Within PBEsol ΔSCF on HSE06 geometries, an O atom (bonded to 2 Si at 1.61 Å with an angle of 149°; 4.4 Å from the defect's centre; 3.8 Å into the amorphous SiO2 from the interface) at a Si dangling bond (backed by two N and one O) with added O (charge -1; 0.1 Å into the amorphous Si3N4 from the interface) in a stack of SiO<sub>2</sub> with an underlying Si<sub>3</sub>N<sub>4</sub> layer (remark: atoms' shifts narrowly missed their lab check; one small model of the interface; a lower structure may be missing) is found to have an O 1s core-level shift (CLS) referenced to the same atom in the defect-free cell of -0.40 eV, an initial-state O 1s binding energy shift relative to the same atom in the defect-free structure of -0.43 eV and a final-state relaxation contribution to the O 1s BE shift vs. the same atom with no defect of 0.03 eV.
Mo-on-Al substitution near the interface between an amorphous Al<sub>2</sub>O<sub>3</sub> overlayer and a MoS<sub>2</sub> monolayer (2.0 Å into the amorphous Al2O3 from interface 1, at a site bonded to 4 O, Fermi level at the VBM of monolayer MoS2, against bcc Mo and fcc Al) was studied in HISS (remark: one site in one model; includes a wider rearrangement of the stack; the defect moves or rebonds away from this site; a hybrid's energy for a metal is a doubtful reference; not checked against measurements), where its formation energy of the +2 charge state equals 0.28 eV.